Calculated properties

Within r2SCAN with semicore states, an O atom (bonded to 2 In and 2 Ga at 1.99 to 2.23 Å) in amorphous InGaO_x (In/Ga = 1/1) (pristine structure from quench run 7) (remark: such values missed their lab check; a learned potential made the glass) is found to have a ¹⁷O C_Q of 1.97 MHz.
An O atom (bonded to 2 Ga and 1 Zn; 3.51 Å from the defect) at interstitial H (charge -1; as a hydroxyl; nearest metals Ga at 2.4 Å, Ga at 2.4 Å, Zn at 2.6 Å, Ga at 3.2 Å and Ga at 3.3 Å) in non-crystalline InGaZnO$_{4}$ formed by cooling at 3 kelvin per picosecond was studied in HSE06 on r2SCAN geometries (remark: such values missed their lab check; a learned potential made the glass; it may ionize in a larger cell; metals trap two of the electrons, and in HSE06 such forms are almost never as stable as charge +1), where its ¹⁷O C_Q equals 5.69 MHz.